Simulation summary

| Compound | Symmetry | System | Method | Remark | Result |
|---|---|---|---|---|---|
| ZrAuGa (11-20) surface | #187 | thickness t = 4.3 Å | HSE06 | doubtful: it includes the strain energy of another functional's geometry | E_surf 1.63 J m⁻² |
| Ir2BiO6 | #162 | - | r2SCAN+rVV10 | not the ground state | net magnetic moment μ 0.26 μ_B/atom |
| TiFe4Zn | #216 | - | PBEsol+DMFT | - | largest paramagnetic-state d-shell local moment at long times 1.161 μ_B; largest unscreened (instantaneous) d-shell local moment 2.078 μ_B |
| PtCu2 (10-10) surface | #164 | thickness t = 9.2 Å | PBEsol | - | WF 5.08 eV |